First-principles data

transition-state theory on rev-vdW-DF2//r2SCAN+rVV10 gives the reaction O-H* + Ru(EtCp)2 → O-Ru(EtCp)* + EtCpH (Ru(EtCp)2 = bis(ethylcyclopentadienyl)ruthenium) at a full inhibitor layer of butyltrihydroxysilane (bound by Si(nBu)(OH)3 + H* → SiC4H11O2* + H2O; 2.8 per nm²) on a-SiO2 slab with 4.1 surface OH per nm² (1.45 nm² cell, gas at 10 Pa) (remark: not checked against measurements; from a constrained structure, not a true saddle; one patch of a glass that a learned potential made; the slab has a lower form; with estimated vibrations) a log10 of the net rate per site in s⁻¹, ignoring competing reactions (150 °C) of -31.9, a log10 of the net rate per site in s⁻¹, ignoring competing reactions (250 °C) of -26.4 and a log10 of the net rate per site in s⁻¹, ignoring competing reactions (350 °C) of -22.7.